Simulation summary

compound, space group, case, functional, result
La₄ZnCd₂HgSi₄, C2, under 3 GPa pressure, BLYP, density of electronic states g(E) within roughly 0.4 eV on either side of the Fermi level 0.627 states/eV per atom
NaLiNb₂Te₄, P3̄m1, at the lattice parameters of NaLiNb₂Se₄, DD-r²SCANH, computed band-gap energy 0.87 eV